DFT results

compound, space group, system, method, remark, result
tin(II) selenide, "F-43m, cubic", -, r²SCAN, -, energy relative to the I4/mmm phase 279.8 meV/atom
LaMnTiSn2, I-4m2, -, MS-PBEl, doubtful: it includes the strain energy of another functional's geometry, ΔEf -0.5 eV per atom
scandium sesquiselenide, "Fddd, orthorhombic", biaxially strained by -1% in the (001) plane, PET-OMAD-S (machine-learned potential), -, cell volume per atom 23 Å³ per atom
NbNi, "Pmma, orthorhombic", +1.2% strain applied along the [001] axis, vdW-DF-C09, -, calculated energy gap 0.0 eV
pentaerythritol (C5H12O4), -, at 4 gigapascals, HSE06+D3, -, calculated smallest direct gap 7.133 eV; direction-averaged hole mass mh (harmonic mean) 2.072 m_e
BaSiS3, "C2/m, monoclinic", -, EV93, -, calculated smallest direct gap 3.471 eV
Cs2ThCl6, "Fm-3m, cubic", -, HSE, -, calculated energy gap 6.6 eV
CrMoFe2As4, Pm, -, vdW-DF2, -, magnetization M 0.7 μB/atom